Calculated properties

Compound	System	Theory	Remark	Bader charge of the attacked Na [e]	Bader charge of the leaving O [e]	Bader charge of the molecule's O [e]	Bader charge of the transferred H [e]
a-Na<sub>2</sub>Si<sub>2</sub>O<sub>5</sub>	reaction Na-O + H2O → Na-OH + H-O of one molecule with one Na-O bond, at one 2.33 Å bond picked as typical, with the attacked Na bonded to 5 O, and the leaving O to 1 Si and 3 Na at angles of 94°, 101° and 113° to the bond, with the molecule beside it, before it reacts	r2SCAN+rVV10	a learned potential made the glass; other bonds change too	0.87	-1.61	-1.34	0.62